Calculated properties

[r2SCAN] amorphous In-Ga-Zn oxide (In:Ga:Zn = 10:1:1), O atom (bonded to 3 In; 3.89 Å from the defect) at interstitial H (charge -1; as a hydroxyl; nearest metals In at 2.5 Å, In at 2.7 Å, In at 2.8 Å, Ga at 2.8 Å and Ga at 2.9 Å) (remark: such values missed their lab check; a learned potential made the glass; it may ionize in a larger cell; metals trap two of the electrons, and in HSE06 such forms are almost never as stable as charge +1): ¹⁷O quadrupolar coupling constant C_Q = 4.04 MHz, electric field gradient asymmetry parameter = 0.47
[LAK on r2SCAN geometries] a-InGaZnO (In:Ga:Zn = 1:3:2), O atom (bonded to 1 Ga and 3 Zn; 3.99 Å from the defect) at an O vacancy (charge 0; the missing O was bonded to 1 In and 2 Ga; nearest metals Ga at 1.8 Å, In at 1.8 Å, Ga at 2.8 Å, Ga at 3.3 Å and Zn at 3.3 Å) (remark: such values missed their lab check; a learned potential made the glass): ¹⁷O quadrupolar coupling constant C_Q = 2.90 MHz
[LAK on r2SCAN geometries] amorphous In-Ga-Zn oxide (In:Ga:Zn = 5:1:3), O atom (bonded to 1 In, 1 Ga and 2 Zn; 3.06 Å from the defect) at an O vacancy holding one H (charge -1; as H on metal; the missing O was bonded to 2 In and 2 Zn; nearest metals In at 1.6 Å, In at 2.0 Å, Zn at 2.1 Å, Zn at 3.2 Å and Zn at 3.5 Å) (remark: such values missed their lab check; a learned potential made the glass; metals trap two of the electrons, and in HSE06 such forms are almost never as stable as charge +1): ¹⁷O quadrupolar coupling constant C_Q = -3.39 MHz
[HSE06 on r2SCAN geometries] amorphous In-Ga-O with In:Ga = 2:1, O atom (bonded to 3 In; to 3 In and 1 Ga without the defect; 3.34 Å from the defect) at interstitial H (charge +1; as a hydroxyl; nearest metals Ga at 2.3 Å, In at 2.4 Å, Ga at 2.6 Å, In at 3.0 Å and In at 3.4 Å) (remark: such values missed their lab check; a learned potential made the glass): ¹⁷O quadrupolar coupling constant C_Q = 4.32 MHz
[LAK on r2SCAN geometries] a-InGaZnO (In:Ga:Zn = 2:1:3), O atom (bonded to 3 In at 2.05 to 2.08 Å), non-defective cell, melt-quench realization 5 (remark: such values missed their lab check; a learned potential made the glass): ¹⁷O quadrupolar coupling constant C_Q = 5.35 MHz
[HSE06 on r2SCAN geometries] a-InGaZnO (In:Ga:Zn = 3:2:1), O atom (bonded to 1 In and 2 Zn; 3.24 Å from the defect) at an O vacancy (charge +2; the missing O was bonded to 1 In, 1 Ga and 2 Zn; nearest metals Ga at 2.3 Å, Zn at 2.3 Å, Zn at 2.5 Å, In at 2.6 Å and Zn at 3.1 Å) (remark: such values missed their lab check; a learned potential made the glass): ¹⁷O quadrupolar coupling constant C_Q = 7.02 MHz
[LAK on r2SCAN geometries] amorphous Ga-Zn-O with Ga:Zn = 1:2, O atom (bonded to 1 Ga and 3 Zn; 3.22 Å from the defect) at an O vacancy (charge 0; the missing O was bonded to 1 Ga and 3 Zn; nearest metals Zn at 1.5 Å, Ga at 1.7 Å, Zn at 2.2 Å, Zn at 2.2 Å and Zn at 3.3 Å) (remark: such values missed their lab check; a learned potential made the glass; the sign means little, as η is near 1): ¹⁷O quadrupolar coupling constant C_Q = 3.63 MHz
[r2SCAN with semicore states] amorphous In-Zn oxide (In:Zn = 1:3), O atom (bonded to 1 In and 3 Zn at 1.97 to 2.07 Å), defect-free, quenched sample 7 (remark: such values missed their lab check; a learned potential made the glass): ¹⁷O quadrupolar coupling constant C_Q = -3.34 MHz